Simulation summary

At the DFT-HSE06 level, Cd4 S4 Se1 Zn1 (No. 44) shows a calculated largest gap near EF of 1.979 eV and a calculated energy separation between the highest filled and lowest empty states of 1.979 eV.
According to vdW-DF3-opt1, In_Ag (site 1 of 4) in Ag4 Al1 Cu3 (No. 160) (1 in 16) (remark: doubtful: it includes the strain energy of another functional's geometry) has a substitution energy of -0.23 eV.
At the DFT-PBEsol level, FeCoPt4Ni2 (I4/mmm) shows an electronic density of states near the Fermi level (within about 0.2 eV) of 1.168 states/eV per atom, a near-EF spin polarization of -33.49 %, a G_VRH of 111.4 GPa, an aggregate Young's modulus Y (VRH) of 290.3 GPa, an elastic tensor component C11 of 354.9 GPa and an elastic tensor component C12 of 214.6 GPa.
At the r2SCAN+rVV10 level, Cd3HgS4 (Pm-3m) shows a power reflection coefficient at 589 nm of 27.59 %, a RI at 589 nm of 3.208, a RI at 193 nm of 1.487 and an Im(ñ) at 193 nm of 1.859.
According to r2SCAN+rVV10, a neutral Ti vacancy (next to 4 Al, 6 Cu and 4 Ti) in Ti2CoCu3Al2 (Pm) (32-atom cell) has an electronic density of states near the Fermi level (within about 0.4 eV) of 0.595 states/eV per atom.
According to DFT-PBEsol, a (11-20)-oriented Co3 Rh1 Ru3 surface (No. 160) (6.5 Å film) has a net magnetic moment μ of 0.65 μB per atom.
At the DFT-r2SCAN level, a neutral Cd vacancy (site 3 of 3) in Rh2Cd5 (Pbam) (28-atom cell) shows an electronic density of states near the Fermi level (within about 0.4 eV) of 0.339 states/eV per atom.
At the PBEsol+DMFT level, RuB (P-6m2) shows a largest screened d-shell local moment in the paramagnetic phase of 0.055 μB and a largest instantaneous d-shell magnetic moment of 1.509 μB.
At the DFT-r2SCAN level, a (100)-oriented Ag1 Au1 Sc1 surface (No. 129) (3.5 Å film) shows a mean nearest-neighbour distance of 2.691 Å, a slab thickness between the outermost nuclei of 3.173 Å and a shortest interatomic distance of 2.672 Å.
According to DFT-HSE06, F1 H3 K4 (No. 139) has a calculated largest gap near EF of 4.834 eV and a calculated energy separation between the highest filled and lowest empty states of 4.834 eV.
According to WC, a (110)-oriented Li1 Se2 Tl1 surface (No. 122) (8.4 Å film) has an E_vac − E_CBM of 4.60 eV.
According to OFR2, neutral Va_Ag in Ag2 Ga1 Mg6 (No. 164) (36-atom cell) has an electronic density of states near the Fermi level (within about 0.4 eV) of 0.312 states/eV per atom.